First-principles data

With r²SCAN+rVV10, we obtain for a parallel bilayer of H-MoTe2 midway between AbA BcB and AbA CaC stacking (at -2% biaxial strain, sites lettered from the bottom, anions in capitals) (remark: not checked against measurements) an E − E(AbA BcB) of 16.48 meV per unit cell and a vertical distance between the nearest atomic planes of adjacent layers of 3.741 Å.